1. bare tetragonal W2N(001), of the β-Mo2N type, etch step *W + *NH2 + HF(g) → *W-F + NH3(g) (HF turning NH2 into NH3; once the site has reacted with 2 HF), 1.46 nm² cell: r2SCAN+rVV10 (remark: the surface is metastable, as it has a lower form) W-F separation at the saddle point (bond formed in the reaction) 2.25 Å, N-H separation at the saddle point (bond formed in the reaction) 1.51 Å, r(F-H) at the TS, bond broken 1.05 Å, N–W distance at the saddle point, shorter of two bonds broken by the reaction 2.17 Å, N–W distance at the saddle point, longer of two bonds broken by the reaction 2.51 Å, lower bound on the barrier's imaginary frequency along the reaction coordinate at the transition state 373 cm⁻¹